{"formula": "hcp Ru", "sg": "P63/mmc", "xc": "DFT-LDA", "mean density of states in a window of roughly ±0.2 eV centred on EF [states/eV per atom]": 0.743, "mean carrier speed at the Fermi energy [10⁵ m/s]": 7.221}
{"formula": "Cs2PtI6 (cesium platinum iodide)", "sg": "Fm-3m, no. 225", "xc": "r²SCAN", "remark": "doubtful", "mh* (harmonic average over directions) [m_0]": 0.917}
{"formula": "In3CuAs2Se2", "sg": "P-4m2, no. 115", "case": "uniaxially strained by -3% along [110]", "xc": "GGA-PBEsol", "calculated band gap [eV]": 0.00}
{"formula": "SnSi7C8", "sg": "Cm", "xc": "DFT-LDA", "remark": "doubtful", "electron effective mass m* [m_0]": 0.35}